Relaxed structures from a DFT study of As on In's site at the In core of the 30° Shockley partial in InP (F-43m)

They can include metastable forms and reference structures, such as a clean host or a free molecule. Learned potentials proposed many of the starting structures, and made any amorphous part.

The defect in the dipole's cell (AsIn287P288), relaxed in r2SCAN:
576
Lattice="22.3452 -20.4671 0.9988 21.172 20.4671 -0.9253 0 0 16.707" pbc="T T T"
P 13.005 9.802 -0.405
P 27.509 9.776 -0.251
In 15.436 10.64 -0.277
In 29.907 10.634 -0.338
P 15.469 13.198 -0.257
P 17.891 6.39 -0.224
P 25.133 6.374 -0.184
In 20.309 7.229 -0.186
In 27.537 7.221 -0.241
P 20.283 9.784 -0.208
In 22.695 10.631 -0.201
P 22.7 13.187 -0.17
In 17.894 14.042 -0.18
In 25.105 14.038 -0.202
P 22.8 2.965 -0.098
In 17.963 3.838 -0.15
In 25.203 3.82 -0.119
P 17.975 16.596 -0.094
P 25.136 16.593 -0.124
In 20.395 17.471 -0.071
In 15.857 0.442 0.036
In 22.929 0.411 0.034
P 13.522 -0.484 0.138
In 20.697 -2.991 0.174
In 28.004 -2.976 0.245
In 13.549 -3.041 0.292
P 30.546 -7.196 0.396
P 33.028 -3.664 0.393
In 11.178 -6.578 0.482
In 32.96 -6.253 0.494
P 11.229 -4.061 0.49
P 8.739 -7.291 0.618
In 6.352 -3.006 0.733
In 35.529 -2.825 0.792
P 6.404 -0.442 0.868
In 4.071 0.473 0.984
P 42.999 -0.44 1.086
P 35.726 -0.324 1.056
In 40.601 0.413 1.145
P 4.414 3.009 1.235
In 6.864 3.841 1.299
P 6.925 6.398 1.418
In 35.888 3.717 1.507
P 9.982 -0.643 1.628
P 35.929 6.309 1.551
In 9.362 7.219 1.616
P 11.893 2.923 1.717
In 31.138 7.273 1.711
P 31.129 9.819 1.732
In 11.796 10.693 1.663
P 33.411 2.962 1.844
In 14.301 3.831 1.846
P 14.242 6.388 1.764
P 28.748 6.393 1.845
P 16.654 9.79 1.822
In 26.308 10.628 1.843
In 28.793 3.837 1.922
P 21.519 6.376 1.91
In 16.667 7.233 1.854
In 23.929 7.224 1.904
P 23.901 9.78 1.885
In 19.075 10.634 1.88
P 19.097 13.19 1.911
P 26.306 13.184 1.872
In 21.509 14.046 1.929
P 19.176 2.973 1.959
P 26.403 2.969 1.978
In 21.587 3.821 1.979
P 21.576 16.603 2.014
In 23.984 17.471 1.991
P 24.158 -0.447 2.12
In 12.247 0.41 2.141
In 19.34 0.423 2.14
In 26.554 0.417 2.09
In 21.945 -16.62 2.234
P 16.941 -0.432 2.187
P 31.208 -0.283 2.169
P 19.543 -17.49 2.277
P 22.013 -14.06 2.326
In 24.427 -13.203 2.334
In 21.986 -6.405 2.339
P 21.922 -3.847 2.266
In 17.099 -2.987 2.299
In 24.335 -2.999 2.278
In 17.159 -13.257 2.387
P 17.183 -10.689 2.421
P 24.455 -10.641 2.369
In 19.591 -9.821 2.37
In 26.877 -9.785 2.416
P 19.574 -7.26 2.356
P 26.878 -7.221 2.388
In 14.751 -6.416 2.444
P 14.708 -3.858 2.406
P 29.273 -3.771 2.37
In 31.702 -2.85 2.412
As 33.341 0.649 2.401
In 29.302 -6.346 2.461
In 9.967 -3.109 2.473
P 31.73 -10.671 2.562
In 12.375 -9.837 2.562
P 12.358 -7.285 2.605
P 34.164 -7.198 2.598
In 7.535 -6.441 2.715
In 36.6 -6.377 2.814
P 7.564 -3.889 2.77
In 7.835 0.432 2.797
P 36.662 -3.823 2.894
In 39.107 -3.003 2.994
P 2.994 -0.437 3.093
In 0.606 0.437 3.149
P 39.372 -0.457 3.203
In 36.957 0.342 3.183
P 8.14 2.934 3.37
P 37.112 2.919 3.569
In 34.773 7.234 3.646
In 10.595 3.732 3.743
P 10.586 6.317 3.726
P 32.329 6.525 3.815
In 13.001 7.224 3.834
P 13.006 9.799 3.771
In 29.925 10.649 3.834
In 32.303 4.006 3.893
In 27.543 7.243 3.935
P 27.52 9.796 3.924
In 15.432 10.648 3.898
P 15.458 13.21 3.914
P 15.523 2.97 3.972
P 29.962 3.005 4.03
In 17.95 3.818 4.033
P 17.885 6.375 3.954
P 25.142 6.379 3.992
In 20.305 7.222 3.993
P 20.287 9.779 3.969
In 22.7 10.634 3.977
P 22.72 13.193 4.006
In 17.885 14.047 3.998
In 25.128 14.052 3.975
P 22.8 2.967 4.077
In 25.199 3.824 4.061
P 17.954 16.603 4.088
P 25.2 16.614 4.05
In 20.373 17.466 4.109
P 20.572 -0.444 4.214
In 15.658 0.424 4.238
In 22.964 0.416 4.202
P 23.14 -17.472 4.322
In 25.558 -16.607 4.331
In 20.715 -2.996 4.35
P 27.625 -0.461 4.254
In 29.966 0.445 4.255
In 18.32 -16.641 4.37
P 25.633 -14.05 4.428
In 20.791 -13.216 4.416
P 23.205 -7.247 4.435
In 18.374 -6.406 4.446
P 18.314 -3.85 4.38
P 25.557 -3.85 4.386
In 27.976 -2.994 4.434
P 13.221 -0.44 4.367
P 18.383 -14.078 4.461
In 28.056 -13.2 4.497
P 20.809 -10.656 4.456
P 28.094 -10.637 4.516
In 15.997 -9.818 4.516
In 23.224 -9.804 4.451
P 15.973 -7.264 4.514
In 25.625 -6.404 4.463
In 13.478 -2.992 4.473
P 13.601 -10.685 4.613
In 30.519 -9.781 4.628
P 30.533 -7.206 4.57
P 32.983 -3.711 4.555
In 11.117 -6.371 4.667
In 32.953 -6.299 4.656
P 11.062 -3.778 4.683
P 8.735 -7.264 4.793
In 6.443 -3 4.901
In 35.448 -2.948 4.984
P 6.755 -0.44 4.991
In 4.31 0.43 5.125
In 33.472 0.715 5.142
P 35.74 -0.419 5.332
P 42.888 -0.441 5.27
In 40.492 0.426 5.33
P 4.454 2.986 5.401
In 6.89 3.823 5.456
P 6.936 6.386 5.58
In 35.965 3.892 5.655
P 35.974 6.438 5.732
In 9.366 7.216 5.784
In 11.796 10.688 5.838
P 11.843 2.888 5.923
P 33.561 3.133 5.897
P 14.229 6.365 5.946
In 31.128 7.303 5.928
P 31.125 9.843 5.922
In 14.273 3.8 6.034
P 28.738 6.417 6.03
In 16.656 7.221 6.028
P 16.65 9.781 5.992
In 26.309 10.622 6.022
P 19.183 2.972 6.135
In 28.76 3.867 6.095
P 21.523 6.374 6.087
In 23.932 7.222 6.081
P 23.902 9.776 6.062
In 19.072 10.629 6.052
P 19.1 13.186 6.078
P 26.303 13.176 6.055
In 21.514 14.046 6.098
In 23.994 17.48 6.146
P 31.417 -0.377 6.223
P 26.381 2.974 6.167
In 21.594 3.819 6.159
P 21.586 16.604 6.174
P 24.103 -0.452 6.332
P 16.964 -0.441 6.284
In 19.358 0.422 6.276
In 26.477 0.422 6.337
In 21.924 -16.617 6.413
P 19.516 -17.484 6.454
P 21.998 -14.059 6.501
In 24.412 -13.199 6.512
P 24.444 -10.641 6.544
P 19.578 -7.243 6.541
In 21.99 -6.4 6.521
P 14.71 -3.865 6.532
P 21.919 -3.845 6.453
P 29.249 -3.811 6.544
In 17.1 -2.994 6.455
In 24.331 -3 6.462
In 17.206 -13.197 6.563
P 17.201 -10.643 6.605
In 19.609 -9.799 6.551
In 26.867 -9.795 6.596
P 26.863 -7.234 6.565
In 14.759 -6.422 6.6
In 29.287 -6.375 6.642
In 31.672 -2.911 6.586
In 12.109 0.402 6.563
P 31.73 -10.675 6.734
In 12.379 -9.842 6.695
P 12.363 -7.291 6.693
P 34.161 -7.203 6.774
In 7.532 -6.457 6.904
In 9.934 -3.108 6.912
In 36.596 -6.382 6.996
P 7.536 -3.909 6.991
P 36.644 -3.821 7.091
In 39.089 -2.989 7.175
P 3.018 -0.425 7.173
In 7.698 0.449 7.222
In 0.62 0.436 7.25
P 39.266 -0.432 7.4
In 36.857 0.456 7.489
P 8.098 2.97 7.572
P 9.943 -0.635 7.738
P 37.093 3.003 7.743
In 34.76 7.272 7.838
In 10.566 3.751 7.939
P 10.577 6.331 7.905
P 13.005 9.8 7.947
In 32.349 3.902 8.003
P 32.348 6.454 7.98
In 12.997 7.227 8.011
In 29.908 10.641 8.025
P 15.552 2.977 8.146
P 17.892 6.388 8.128
In 27.535 7.233 8.129
P 20.286 9.781 8.144
P 27.509 9.786 8.11
In 15.435 10.641 8.07
P 15.468 13.202 8.083
P 29.98 3.011 8.163
In 17.964 3.837 8.205
P 25.133 6.379 8.178
In 20.311 7.227 8.168
In 22.699 10.629 8.153
P 22.706 13.184 8.182
In 17.895 14.047 8.164
In 25.111 14.036 8.152
P 17.974 16.605 8.242
P 25.142 16.591 8.226
In 30.153 0.466 8.274
P 22.795 2.966 8.266
In 25.195 3.825 8.255
In 20.397 17.474 8.274
P 20.517 -0.437 8.409
P 27.765 -0.432 8.38
In 15.861 0.443 8.392
In 22.916 0.413 8.41
P 23.146 -17.474 8.482
In 25.566 -16.611 8.486
In 20.698 -2.989 8.529
P 13.526 -0.483 8.493
In 18.327 -16.625 8.558
P 18.39 -14.064 8.642
P 25.633 -14.054 8.591
In 20.798 -13.209 8.599
P 20.817 -10.65 8.635
In 23.23 -9.8 8.633
P 23.213 -7.242 8.613
In 18.362 -6.395 8.627
In 25.631 -6.396 8.642
P 18.291 -3.838 8.561
P 25.571 -3.839 8.563
In 13.552 -3.039 8.645
In 27.989 -2.979 8.607
In 28.061 -13.217 8.663
P 28.092 -10.652 8.69
In 15.985 -9.802 8.699
P 15.955 -7.245 8.697
P 30.529 -7.223 8.749
P 32.972 -3.733 8.732
P 13.575 -10.638 8.797
In 30.518 -9.796 8.805
In 11.183 -6.578 8.834
In 32.949 -6.314 8.839
P 11.232 -4.061 8.844
P 8.741 -7.285 8.976
In 6.358 -3.009 9.086
In 35.422 -2.918 9.176
P 6.413 -0.444 9.215
In 4.084 0.473 9.324
P 42.958 -0.434 9.416
In 40.554 0.423 9.456
P 35.608 -0.381 9.563
P 4.418 3.009 9.585
In 6.867 3.839 9.651
P 6.925 6.396 9.77
In 35.927 3.88 9.862
P 35.97 6.431 9.906
P 9.985 -0.644 9.982
In 9.362 7.214 9.969
In 11.796 10.684 10.019
P 11.893 2.923 10.071
P 33.522 3.118 10.077
P 14.241 6.39 10.119
In 31.145 7.279 10.081
P 31.132 9.825 10.095
In 14.3 3.832 10.2
P 28.758 6.389 10.203
In 16.667 7.232 10.205
P 16.653 9.789 10.169
P 23.902 9.783 10.243
In 19.074 10.633 10.228
In 26.309 10.633 10.204
P 26.307 13.187 10.23
P 19.174 2.975 10.317
P 26.42 2.972 10.338
In 21.585 3.824 10.341
In 28.819 3.83 10.283
P 21.518 6.378 10.267
In 23.928 7.228 10.265
P 19.098 13.189 10.253
In 21.512 14.046 10.276
In 23.989 17.471 10.338
P 31.262 -0.447 10.375
P 21.581 16.603 10.355
P 16.941 -0.43 10.546
P 24.171 -0.441 10.486
In 12.248 0.411 10.495
In 19.339 0.426 10.504
In 26.571 0.418 10.467
P 19.533 -17.486 10.624
In 21.939 -16.619 10.582
P 21.926 -3.839 10.622
In 24.339 -2.993 10.636
P 22.006 -14.061 10.678
In 17.201 -13.198 10.741
In 24.422 -13.209 10.687
P 24.445 -10.65 10.722
In 19.61 -9.797 10.725
P 19.583 -7.241 10.71
P 26.857 -7.245 10.742
In 21.994 -6.394 10.694
P 29.233 -3.835 10.722
In 17.101 -2.984 10.655
In 33.522 0.645 10.707
P 17.202 -10.643 10.774
In 26.866 -9.804 10.77
In 14.754 -6.412 10.8
In 29.279 -6.392 10.82
P 14.709 -3.854 10.761
In 9.97 -3.111 10.828
In 31.656 -2.949 10.766
P 31.729 -10.677 10.916
In 12.378 -9.831 10.921
P 12.36 -7.28 10.961
P 34.165 -7.209 10.955
In 7.539 -6.442 11.075
P 7.566 -3.889 11.127
In 36.605 -6.396 11.163
P 36.671 -3.839 11.235
In 7.836 0.431 11.15
In 39.119 -3.008 11.339
P 3.006 -0.438 11.426
P 39.392 -0.459 11.536
In 0.623 0.44 11.46
In 36.998 0.371 11.624
P 8.14 2.933 11.724
P 37.107 2.952 11.905
In 34.78 7.252 12.021
In 10.594 3.732 12.098
P 10.585 6.317 12.082
P 13.003 9.8 12.131
In 32.388 3.972 12.203
P 32.349 6.5 12.171
In 12.999 7.226 12.19
In 15.433 10.639 12.248
In 29.932 10.639 12.202
P 15.52 2.971 12.327
P 17.882 6.378 12.308
P 25.148 6.38 12.348
In 20.3 7.227 12.347
In 27.552 7.24 12.291
P 20.283 9.784 12.321
P 27.523 9.794 12.282
In 22.696 10.638 12.331
P 15.463 13.198 12.263
In 17.89 14.036 12.343
In 25.124 14.056 12.33
P 22.808 2.97 12.433
P 30.036 2.969 12.352
In 17.945 3.821 12.388
In 25.209 3.824 12.416
P 22.715 13.197 12.359
P 17.97 16.589 12.423
P 25.196 16.618 12.404
In 30.139 0.392 12.516
In 20.384 17.464 12.452
P 20.583 -0.438 12.574
P 27.744 -0.448 12.586
In 15.654 0.425 12.594
In 22.978 0.419 12.568
P 23.142 -17.469 12.665
In 18.324 -16.631 12.725
In 25.559 -16.606 12.679
P 18.318 -3.844 12.736
P 25.567 -3.843 12.741
In 20.719 -2.991 12.706
P 13.218 -0.44 12.723
P 18.391 -14.067 12.815
P 25.633 -14.05 12.78
In 20.798 -13.21 12.774
P 20.814 -10.65 12.811
In 23.228 -9.8 12.808
P 23.209 -7.242 12.79
In 18.378 -6.399 12.803
In 25.629 -6.399 12.82
In 13.477 -2.993 12.829
In 27.989 -2.993 12.789
In 28.057 -13.202 12.851
P 28.094 -10.639 12.87
In 16.003 -9.808 12.877
P 15.976 -7.255 12.871
P 30.539 -7.212 12.925
P 33.001 -3.713 12.909
P 13.605 -10.67 12.976
In 30.522 -9.785 12.984
In 11.118 -6.373 13.025
In 32.96 -6.297 13.017
P 11.062 -3.78 13.04
P 8.737 -7.272 13.155
In 6.44 -2.998 13.255
In 35.488 -2.965 13.341
P 6.75 -0.438 13.343
In 4.304 0.432 13.474
In 33.648 0.629 13.515
P 42.959 -0.448 13.59
In 40.588 0.436 13.627
P 35.916 -0.478 13.769
P 4.452 2.988 13.752
In 6.888 3.824 13.81
P 6.937 6.388 13.935
In 35.979 3.864 14.035
P 35.983 6.418 14.093
In 9.366 7.22 14.14
In 11.794 10.7 14.198
P 11.841 2.888 14.278
P 33.585 3.078 14.256
P 14.227 6.366 14.301
In 31.152 7.254 14.292
P 16.647 9.782 14.348
P 31.134 9.805 14.283
In 14.27 3.801 14.389
In 28.802 3.837 14.405
P 21.52 6.377 14.439
P 28.752 6.393 14.374
In 16.654 7.222 14.383
In 23.93 7.224 14.431
P 23.898 9.779 14.415
In 19.069 10.63 14.407
In 26.306 10.623 14.375
P 19.096 13.187 14.433
P 26.299 13.177 14.409
P 19.183 2.974 14.487
P 26.411 2.968 14.508
In 21.593 3.823 14.509
In 21.509 14.048 14.452
P 21.58 16.606 14.53
In 23.989 17.482 14.501
P 16.963 -0.441 14.638
P 31.503 -0.368 14.589
In 19.356 0.424 14.629
P 24.162 -0.443 14.679
In 26.558 0.415 14.664
P 19.527 -17.476 14.8
In 21.932 -16.612 14.761
P 21.927 -3.84 14.808
In 17.099 -2.995 14.81
In 24.34 -2.994 14.815
P 22.005 -14.054 14.857
In 17.208 -13.202 14.92
In 24.418 -13.194 14.866
P 24.45 -10.636 14.899
In 19.611 -9.798 14.906
In 26.872 -9.789 14.95
P 19.582 -7.241 14.896
P 26.872 -7.228 14.919
In 21.994 -6.396 14.876
P 14.709 -3.868 14.888
P 29.274 -3.803 14.895
In 12.103 0.403 14.917
P 17.204 -10.646 14.961
In 14.757 -6.425 14.958
In 29.297 -6.365 14.994
In 31.707 -2.898 14.954
P 31.731 -10.671 15.092
In 12.378 -9.849 15.06
P 12.361 -7.297 15.052
P 34.161 -7.191 15.142
In 7.528 -6.455 15.258
P 7.531 -3.907 15.346
In 9.93 -3.108 15.267
In 36.608 -6.4 15.352
P 36.681 -3.854 15.437
In 39.123 -3.012 15.52
P 3.024 -0.423 15.53
In 0.628 0.439 15.608
In 7.689 0.45 15.578
P 39.513 -0.481 15.715
In 37.143 0.357 15.855
P 8.095 2.97 15.927
P 9.936 -0.633 16.092
P 37.131 2.939 16.089
In 34.763 7.237 16.199
In 10.562 3.752 16.294
P 10.576 6.331 16.26
In 32.366 3.809 16.364
P 32.364 6.379 16.357
In 12.996 7.229 16.366
P 15.551 2.976 16.499
P 29.969 3.012 16.516
In 30.21 0.48 16.619
P 27.817 -0.428 16.743
P 23.147 -17.471 16.836
In 25.567 -16.608 16.841
P 20.526 -0.438 16.753
In 18.333 -16.629 16.918
P 25.639 -14.05 16.946
P 18.291 -3.843 16.914
P 25.583 -3.832 16.916
P 18.396 -14.069 16.997
In 20.8 -13.209 16.957
In 28.066 -13.208 17.018
P 20.82 -10.65 16.989
P 28.1 -10.641 17.044
In 23.233 -9.797 16.988
P 23.219 -7.239 16.967
In 18.359 -6.402 16.981
In 25.639 -6.39 16.996
In 15.981 -9.818 17.056
P 15.952 -7.258 17.052
P 13.574 -10.668 17.156
In 30.525 -9.774 17.161
